gas-phase oxidative addition Ru(cymene) + CH3OH → RuH(cymene)(CH3O), cymene: p-cymene
functional: transition-state theory with Eckart tunneling on ωB97M-V//ωB97X-D3(BJ) (ωB97X-V for some structures)
remark: this method missed its lab check on rates; needs a change of spin, so may be far slower; another path, which needs no crossing of spins, may set the rate; may be far slower at low pressure
base-10 logarithm of the high-pressure-limit probability of reaction per collision on the singlet potential energy surface at 100 °C: -6.3
base-10 logarithm of the high-pressure-limit probability of reaction per collision on the singlet potential energy surface at 200 °C: -6.4
base-10 logarithm of the high-pressure-limit probability of reaction per collision on the singlet potential energy surface at 300 °C: -6.5
base-10 logarithm of the high-pressure-limit probability of reaction per collision on the singlet potential energy surface at 400 °C: -6.5

reaction Hf(N(CH3)2)4(g) + Si2H6(g) → Hf(N(CH3)2)3(SiH3)(g) + SiH3N(CH3)2(g)
functional: transition-state theory with Eckart tunneling on ωB97M-V//ωB97X-D3(BJ)
remark: not checked against measurements
log10 of the reaction efficiency k/k_coll at 100 °C in the high-pressure limit: -14.4
log10 of the reaction efficiency k/k_coll at 200 °C in the high-pressure limit: -12.8
log10 of the reaction efficiency k/k_coll at 300 °C in the high-pressure limit: -11.8
log10 of the reaction efficiency k/k_coll at 400 °C in the high-pressure limit: -11.0

gas-phase silylation WH2Cp2 + SiHCl3 → WH(SiCl3)Cp2 + H2
functional: transition-state theory with Eckart tunneling on ωB97M-V//ωB97X-D3(BJ)
remark: not checked against measurements
log10 of the reaction efficiency k/k_coll at 100 °C in the high-pressure limit: -27.1
log10 of the reaction efficiency k/k_coll at 200 °C in the high-pressure limit: -22.4
log10 of the reaction efficiency k/k_coll at 300 °C in the high-pressure limit: -19.3
log10 of the reaction efficiency k/k_coll at 400 °C in the high-pressure limit: -17.1

the gas-phase insertion RhCl3 + GeH2 → Rh(GeH2Cl)Cl2
functional: transition-state theory with Eckart tunneling on ωB97M-V//ωB97X-D3(BJ)
remark: this method missed its lab check on rates; in ωB97M-V at 300 °C it's limited by collisions, so only an upper bound; a ground state's spin is unsure; needs a change of spin, so may be far slower; overstated, as the saddle lies below the reactants; may be far slower at low pressure
base-10 logarithm of the high-pressure-limit probability of reaction per collision on the singlet potential energy surface at 100 °C: 0.0
base-10 logarithm of the high-pressure-limit probability of reaction per collision on the singlet potential energy surface at 200 °C: 0.0
base-10 logarithm of the high-pressure-limit probability of reaction per collision on the singlet potential energy surface at 300 °C: 0.0
base-10 logarithm of the high-pressure-limit probability of reaction per collision on the singlet potential energy surface at 400 °C: 0.0

reaction of SiHI2CH3 with HI to form SiHI3 and CH4 in the gas phase
functional: transition-state theory with Eckart tunneling on ωB97M-V//ωB97X-D3(BJ)
remark: this method missed its lab check on rates
log10 of the reaction efficiency k/k_coll at 100 °C in the high-pressure limit: -31.2
log10 of the reaction efficiency k/k_coll at 200 °C in the high-pressure limit: -25.5
log10 of the reaction efficiency k/k_coll at 300 °C in the high-pressure limit: -21.8
log10 of the reaction efficiency k/k_coll at 400 °C in the high-pressure limit: -19.1

insertion reaction RuCl2(CO)3 + SiF2 → Ru(SiClF2)Cl(CO)3 in the gas phase
functional: transition-state theory with Eckart tunneling on ωB97M-V//ωB97X-D3(BJ) (ωB97X-V for some structures)
remark: this method missed its lab check on rates; in ωB97M-V at 300 °C it's limited by collisions, so only an upper bound; part of the path wasn't followed, so the barrier may be higher; overstated, as the saddle lies below the reactants; may be far slower at low pressure
log10 of the reaction efficiency k/k_coll at 100 °C in the high-pressure limit: 0.0
log10 of the reaction efficiency k/k_coll at 200 °C in the high-pressure limit: 0.0
log10 of the reaction efficiency k/k_coll at 300 °C in the high-pressure limit: 0.0
log10 of the reaction efficiency k/k_coll at 400 °C in the high-pressure limit: 0.0

the gas-phase oxidative addition Rh(Me-amd)(CO)2 + Cl2 → Rh(Me-amd)Cl2(CO)2, Me-amd: N,N'-dimethylacetamidinate
functional: transition-state theory with Eckart tunneling on ωB97M-V//ωB97X-D3(BJ)
remark: this method missed its lab check on rates; spin-contaminated; may be far slower at low pressure
log10 of the reaction efficiency k/k_coll at 100 °C in the high-pressure limit: -8.1
log10 of the reaction efficiency k/k_coll at 200 °C in the high-pressure limit: -7.3
log10 of the reaction efficiency k/k_coll at 300 °C in the high-pressure limit: -6.8
log10 of the reaction efficiency k/k_coll at 400 °C in the high-pressure limit: -6.4

the gas-phase oxidative addition Ir(hfac)(CO) + CH3CH2I → Ir(C2H5)(hfac)I(CO), hfac: hexafluoroacetylacetonate
functional: transition-state theory with Eckart tunneling on ωB97M-V//ωB97X-D3(BJ)
remark: this method missed its lab check on rates; overstated, as the saddle lies below the reactants; may be far slower at low pressure; backside and radical paths weren't searched
log10 of the reaction efficiency k/k_coll at 100 °C in the high-pressure limit: 0.0
log10 of the reaction efficiency k/k_coll at 200 °C in the high-pressure limit: -0.1
log10 of the reaction efficiency k/k_coll at 300 °C in the high-pressure limit: -0.6
log10 of the reaction efficiency k/k_coll at 400 °C in the high-pressure limit: -1.4

gas-phase protolysis Rh(EtCp)(chd) + CH3OH → Rh(CH3O)(chd) + EtCpH, EtCpH: 1-ethylcyclopentadiene, chd: 1,3-cyclohexadiene
functional: transition-state theory with Eckart tunneling on ωB97M-V//ωB97X-D3(BJ)
remark: this method missed its lab check on rates
log10 of the reaction efficiency k/k_coll at 100 °C in the high-pressure limit: -24.3
log10 of the reaction efficiency k/k_coll at 200 °C in the high-pressure limit: -20.1
log10 of the reaction efficiency k/k_coll at 300 °C in the high-pressure limit: -17.5
log10 of the reaction efficiency k/k_coll at 400 °C in the high-pressure limit: -15.7

reaction of BI(CH3)2 with HI to form BI2CH3 and CH4 in the gas phase
functional: transition-state theory with Eckart tunneling on ωB97M-V//ωB97X-D3(BJ)
remark: this method missed its lab check on rates
log10 of the reaction efficiency k/k_coll at 100 °C in the high-pressure limit: -18.6
log10 of the reaction efficiency k/k_coll at 200 °C in the high-pressure limit: -15.6
log10 of the reaction efficiency k/k_coll at 300 °C in the high-pressure limit: -13.7
log10 of the reaction efficiency k/k_coll at 400 °C in the high-pressure limit: -12.2

gas-phase reaction Cu(iPr-amd) + NH2 → Cu(CH3CH(CH3)NC(CH3)NC(CH3)CH3) + NH3, iPr-amd: N,N'-diisopropylacetamidinate
functional: transition-state theory with Eckart tunneling on ωB97M-V//ωB97X-D3(BJ)
remark: not checked against measurements; in ωB97M-V at 300 °C it's limited by collisions, so only an upper bound; overstated, as the saddle lies below the reactants
log10 of the reaction efficiency k/k_coll at 100 °C in the high-pressure limit: 0.0
log10 of the reaction efficiency k/k_coll at 200 °C in the high-pressure limit: 0.0
log10 of the reaction efficiency k/k_coll at 300 °C in the high-pressure limit: 0.0
log10 of the reaction efficiency k/k_coll at 400 °C in the high-pressure limit: 0.0

the gas-phase ligand exchange SiH3N(CH3)2 + SnCl4 → SiH2ClN(CH3)2 + SnHCl3
functional: transition-state theory with Eckart tunneling on ωB97M-V//ωB97X-D3(BJ)
remark: not checked against measurements
log10 of the reaction efficiency k/k_coll at 100 °C in the high-pressure limit: -18.1
log10 of the reaction efficiency k/k_coll at 200 °C in the high-pressure limit: -15.5
log10 of the reaction efficiency k/k_coll at 300 °C in the high-pressure limit: -13.8
log10 of the reaction efficiency k/k_coll at 400 °C in the high-pressure limit: -12.6

bimolecular gas-phase addition step H2S + WOF4 → W(OH)(SH)F4
functional: transition-state theory with Eckart tunneling on ωB97M-V//ωB97X-D3(BJ)
remark: not checked against measurements; may be far slower at low pressure
log10 of the reaction efficiency k/k_coll at 100 °C in the high-pressure limit: -19.1
log10 of the reaction efficiency k/k_coll at 200 °C in the high-pressure limit: -16.0
log10 of the reaction efficiency k/k_coll at 300 °C in the high-pressure limit: -13.9
log10 of the reaction efficiency k/k_coll at 400 °C in the high-pressure limit: -12.4

the gas-phase protolysis Ir(MeCp)(cod) + N2H4 → Ir(NH2NH)(cod) + MeCpH, MeCpH: 1-methylcyclopentadiene, cod: 1,5-cyclooctadiene
functional: transition-state theory with Eckart tunneling on ωB97M-V//ωB97X-D3(BJ)
remark: this method missed its lab check on rates
log10 of the reaction efficiency k/k_coll at 100 °C in the high-pressure limit: -25.3
log10 of the reaction efficiency k/k_coll at 200 °C in the high-pressure limit: -21.1
log10 of the reaction efficiency k/k_coll at 300 °C in the high-pressure limit: -18.4
log10 of the reaction efficiency k/k_coll at 400 °C in the high-pressure limit: -16.5

the gas-phase abstraction Nb(CH3)3Cl2 + NH2 → Nb(CH2)(CH3)2Cl2 + NH3
functional: transition-state theory with Eckart tunneling on ωB97M-V//ωB97X-D3(BJ)
remark: not checked against measurements
log10 of the reaction efficiency k/k_coll at 100 °C in the high-pressure limit: -6.3
log10 of the reaction efficiency k/k_coll at 200 °C in the high-pressure limit: -5.8
log10 of the reaction efficiency k/k_coll at 300 °C in the high-pressure limit: -5.5
log10 of the reaction efficiency k/k_coll at 400 °C in the high-pressure limit: -5.1

reaction of SiH2I2 with PH3 to form PH2SiHI2 and H2 in the gas phase
functional: transition-state theory with Eckart tunneling on ωB97M-V//ωB97X-D3(BJ)
remark: this method missed its lab check on rates
log10 of the reaction efficiency k/k_coll at 100 °C in the high-pressure limit: -35.6
log10 of the reaction efficiency k/k_coll at 200 °C in the high-pressure limit: -29.3
log10 of the reaction efficiency k/k_coll at 300 °C in the high-pressure limit: -25.0
log10 of the reaction efficiency k/k_coll at 400 °C in the high-pressure limit: -21.9

gas-phase reaction Si(CH3)3(OCH3) + SiCl(OSiH3)3 → SiCl(CH3)3 + Si(OCH3)(OSiH3)3, second reactant: a molecular model of a chloride; surface modeled: silica
functional: transition-state theory with Eckart tunneling on ωB97M-V//ωB97X-D3(BJ)
remark: not checked against measurements; part of the path wasn't followed, so the barrier may be higher; a lower saddle may exist
log10 of the reaction efficiency k/k_coll at 100 °C in the high-pressure limit: -21.2
log10 of the reaction efficiency k/k_coll at 200 °C in the high-pressure limit: -18.3
log10 of the reaction efficiency k/k_coll at 300 °C in the high-pressure limit: -16.4
log10 of the reaction efficiency k/k_coll at 400 °C in the high-pressure limit: -15.0

gas-phase ligand exchange TaH3Cp2 + AlCl3 → TaH3CpCl + AlCpCl2
functional: transition-state theory with Eckart tunneling on ωB97M-V//ωB97X-D3(BJ)
remark: not checked against measurements; the pair may be trapped as a complex
log10 of the reaction efficiency k/k_coll at 100 °C in the high-pressure limit: -18.0
log10 of the reaction efficiency k/k_coll at 200 °C in the high-pressure limit: -15.4
log10 of the reaction efficiency k/k_coll at 300 °C in the high-pressure limit: -13.7
log10 of the reaction efficiency k/k_coll at 400 °C in the high-pressure limit: -12.5

gas-phase oxidative addition of Si2H6 to Pt(CH3)2(CO)2 to form Pt(SiH3)2(CH3)2(CO)2
functional: transition-state theory with Eckart tunneling on ωB97M-V//ωB97X-D3(BJ)
remark: this method missed its lab check on rates; may be far slower at low pressure
log10 of the reaction efficiency k/k_coll at 100 °C in the high-pressure limit: -17.9
log10 of the reaction efficiency k/k_coll at 200 °C in the high-pressure limit: -15.3
log10 of the reaction efficiency k/k_coll at 300 °C in the high-pressure limit: -13.6
log10 of the reaction efficiency k/k_coll at 400 °C in the high-pressure limit: -12.5

vapor-phase protolysis Rh(cod)Cp + PH3 -> Rh(PH2)(cod) + CpH, cod: 1,5-cyclooctadiene
functional: transition-state theory with Eckart tunneling on ωB97M-V//ωB97X-D3(BJ)
remark: this method missed its lab check on rates
log10 of the reaction efficiency k/k_coll at 100 °C in the high-pressure limit: -23.0
log10 of the reaction efficiency k/k_coll at 200 °C in the high-pressure limit: -19.1
log10 of the reaction efficiency k/k_coll at 300 °C in the high-pressure limit: -16.6
log10 of the reaction efficiency k/k_coll at 400 °C in the high-pressure limit: -14.8

gas-phase protolytic ligand exchange between Al(C2H5)3 and CH3C(O)OH forming Al(CH3C(O)O)(C2H5)2 and C2H6
functional: transition-state theory with Eckart tunneling on ωB97M-V//ωB97X-D3(BJ)
remark: this method missed its lab check on rates; in ωB97M-V at 300 °C it's limited by collisions, so only an upper bound; overstated, as the saddle lies below the reactants
log10 of the reaction efficiency k/k_coll at 100 °C in the high-pressure limit: 0.0
log10 of the reaction efficiency k/k_coll at 200 °C in the high-pressure limit: 0.0
log10 of the reaction efficiency k/k_coll at 300 °C in the high-pressure limit: 0.0
log10 of the reaction efficiency k/k_coll at 400 °C in the high-pressure limit: -0.2

the gas-phase protolysis W(CH3O)2F4 + CH3OH → W(CH3O)3F3 + HF
functional: transition-state theory with Eckart tunneling on ωB97M-V//ωB97X-D3(BJ)
remark: this method missed its lab check on rates
log10 of the reaction efficiency k/k_coll at 100 °C in the high-pressure limit: -13.0
log10 of the reaction efficiency k/k_coll at 200 °C in the high-pressure limit: -11.5
log10 of the reaction efficiency k/k_coll at 300 °C in the high-pressure limit: -10.5
log10 of the reaction efficiency k/k_coll at 400 °C in the high-pressure limit: -9.8

vapor-phase conversion of SiH(CH3)3 and CH3 into SiH(CH2)(CH3)2 and CH4 by an abstraction mechanism
functional: transition-state theory with Eckart tunneling on ωB97M-V//ωB97X-D3(BJ)
log10 of the reaction efficiency k/k_coll at 100 °C in the high-pressure limit: -9.6
log10 of the reaction efficiency k/k_coll at 200 °C in the high-pressure limit: -8.5
log10 of the reaction efficiency k/k_coll at 300 °C in the high-pressure limit: -7.7
log10 of the reaction efficiency k/k_coll at 400 °C in the high-pressure limit: -7.1

reaction of WBr4F with HF to form WBr3F2 and HBr in the gas phase
functional: transition-state theory with Eckart tunneling on ωB97M-V//ωB97X-D3(BJ)
remark: this method missed its lab check on rates; strong spin-orbit coupling is left out
log10 of the reaction efficiency k/k_coll at 100 °C in the high-pressure limit: -5.1
log10 of the reaction efficiency k/k_coll at 200 °C in the high-pressure limit: -4.9
log10 of the reaction efficiency k/k_coll at 300 °C in the high-pressure limit: -4.7
log10 of the reaction efficiency k/k_coll at 400 °C in the high-pressure limit: -4.6

vapor-phase ligand metathesis of BCl2CH2CH3 with Zn(C2H5)2 giving BCl(CH2CH3)2 and Zn(C2H5)Cl
functional: transition-state theory with Eckart tunneling on ωB97M-V//ωB97X-D3(BJ)
remark: not checked against measurements
log10 of the reaction efficiency k/k_coll at 100 °C in the high-pressure limit: -7.9
log10 of the reaction efficiency k/k_coll at 200 °C in the high-pressure limit: -7.7
log10 of the reaction efficiency k/k_coll at 300 °C in the high-pressure limit: -7.5
log10 of the reaction efficiency k/k_coll at 400 °C in the high-pressure limit: -7.3